First-principles data

1. H-passivated 4H-SiC(000-1), one H on each outermost C, after 1.0 HF per nm² have been taken up, 0.98 nm^2 surface supercell: r2SCAN+rVV10 (remark: a rebuilt layer, which a real surface needn't reach; on the hexagonally stacked one of this polytype's two terraces) mean Bader charge per added hydrogen atom bonded to 1 C -0.05 e, average H-C distance for added H with 1 bonded C neighbors 1.087 Å